We ran r2SCAN on BaAg<sub>6</sub>In<sub>6</sub> in Immm, No. 71 and found that its R at λ = 450 nm is 70 %, its R at λ = 550 nm is 73 %, its R at λ = 633 nm is 74 % and its R at λ = 650 nm is 74 %.